Simulation summary

A Zr atom (bonded to 6 O at 1.92 to 2.25 Å; 2.2 Å from the defect's centre; 4.7 Å into the amorphous Hf0.5Zr0.5O2 from the other interface) at an O vacancy (charge +2; 5.6 Å into the amorphous Hf0.5Zr0.5O2 from the interface) in a stack of amorphous Hf0.5Zr0.5O2 on amorphous SiO2 was studied in HSE06 (remark: one small model of the interface; includes a wider rearrangement of the stack), where its ground-state intrinsic atomic orbital charge q_IAO of Zr equals 1.64 e.